Computed values

One impact of a neutral 25 eV H atom on reconstructed amorphous Al2O3 with F (vertical incidence, aimed 0.1 Å from the highest Al, line passing 0.84 Å from an F at z = +1.3 Å and 0.10 Å from an Al at z = 0 (z up from the top), slab 0 K) was studied in r2SCAN molecular dynamics (remark: one trajectory, not a mean; a learned potential made the glass), where its maximum F recoil energy in the slab equals 1.10 eV.
Within r2SCAN molecular dynamics, one impact of a neutral 25 eV Ne atom on amorphous Si3N4 bearing fluorine and NH in a rearranged geometry (vertical incidence, aimed 0.1 Å from the highest Si, line passing 0.69 Å from an F at z = +0.6 Å and 0.10 Å from an Si at z = −0.8 Å (z up from the top), slab 0 K) (remark: one trajectory, not a mean; a learned potential made the glass) is found to have a maximum F recoil energy in the slab of 13.29 eV and a maximum H recoil energy in the slab of 0.26 eV.